r2SCAN predicts that Li2Sm2Zn15 (space group R-3m) has a shear modulus μ of 48 GPa and an E-modulus of 121 GPa.
PBEsol predicts that TmCoGe (space group Pnma, No. 62) has a crystallographic density Dx of 10.25 g cm⁻³ and an electronic density of states at the Fermi level N(EF) of 0.59 per eV per atom.
r2SCAN+rVV10 gives Ca3MgTe4 (space group P4/mmm, No. 123) a crystallographic density Dx of 4.44 g cm⁻³, a decomposition energy (negative if stable) of 36 meV/atom and a cohesive energy of 3.98 eV per atom.
r2SCAN+rVV10, at 300 K with vibrations gives Bi4As3Se (space group Pm, No. 6) a r2SCAN volume at 300 K including vibrational effects of 28.10 Å³ per atom.